Computed values

Crystal & Case & Functional & Remark & Log10 of the equilibrium fractional coverage by the intact molecule, ignoring reactions (400 °C) \\
\hline
clean Ru(0001) & MoCl5 adsorbed on a full inhibitor layer of butylphosphonic acid (bound by BuPO3H2 → PC4H10O3* + ½ H2; 5.7 per nm²), 10 Pa gas pressure, 1.57 nm² cell & transition-state theory on r2SCAN+rVV10 & not checked against measurements; each molecule is taken to wait as the bound ion; the adsorbed precursor is ionized, so this holds only at about one per cell; the reference layer relaxed to a lower form; with estimated vibrations & -0.2 \\